First-principles data

At the HSE06@PBE level, a sheet of Mo2S3Se in Cm (2 layers) shows a calculated lowest direct bandgap of 1.821 eV.
At the GFN1-xTB (tight binding) level, AlGaAs2 in No. 8 shows a mixing enthalpy with respect to P63mc GaAs and P63mc AlAs of -27.9 meV/atom.